Computed values

According to DFT-HSE06, orthorhombic F11 In1 Nb2 in Ibam has a theoretical band gap of 3.26 eV.
According to DFT-r2SCAN, La3Ge4 in Immm has a minimum Ge–Ge interatomic distance of 2.50 Å and a NN La–Ge separation of 3.15 Å.
According to DFT-r2SCAN, tetragonal Ag1 Cu1 Zn6 in P4/mmm has a mean Bader effective charge QB of Cu of -0.20 e, a mean Bader effective charge QB of Ag of -0.34 e and a mean Bader effective charge QB of Zn of 0.09 e.
According to r2SCAN+rVV10, monoclinic In3 Sc2 Te6 Tm1 in C2/m has a NN Sc–Te separation of 2.95 Å, a NN Tm–Te separation of 3.02 Å and a NN In–Te separation of 3.30 Å.